Computed values

When a Ti atom (bonded to 3 N at 1.99 to 2.08 Å, 2 O at 2.17 to 2.27 Å and 1 Cl at 2.45 Å; bonded to the added Cl; in the electrode's outer plane that the polarization points towards) at interstitial Cl (1.5 Å into the orthorhombic Hf0.5Zr0.5O2 from the electrode's outer plane that the polarization points towards) in a stack of TiN(111)/orthorhombic Hf0.5Zr0.5O2/TiN(111) stack with 5.6 additional O atoms per nm² is calculated with PBEsol ΔSCF on r2SCAN geometries (remark: atoms' shifts narrowly missed their lab check; one small model of the interface; the oxide has a head-to-head domain wall; includes a wider rearrangement of the stack; atoms move off their sites), the Ti 2p BE shift vs. the same atom without the defect is -0.30 eV, the contribution of initial-state effects to the titanium 2p XPS shift compared with the same atom without the defect is -0.39 eV and the contribution of final-state screening to the titanium 2p XPS shift compared with the same atom without the defect is 0.09 eV. When a Ti–C defect pair (TiZr–CO) in m-ZrO2 (charge +2, on the O site with 3 Zr at 2.05 to 2.16 Å, atom: Ti with 6 O at 1.95 to 2.34 Å and 1 C at 1.98 Å, part of the defect) is calculated with PBEsol ΔSCF on r2SCAN geometries (remark: such values missed their lab check, which had only other elements), the Ti 2p binding energy minus that of titanium substituting for zirconium in charge state 0 is -0.93 eV.